Computed values

[r²SCAN] LiBiSe2 (Fd-3m), (210) facet: surface energy = 0.37 J/m2
[r²SCAN] L10 MnIr (P4/mmm), (201) facet: surface energy = 2.62 J/m2